Computed values

* ordered Zr2Ge0.5Si0.5 in I422, tetragonal, -1.5% biaxial strain in the (100) plane: MS-B86bl volume 19.3 Å³/atom
* chalcopyrite BeSiAs2: MS-B86bl volume 19.3 Å³/atom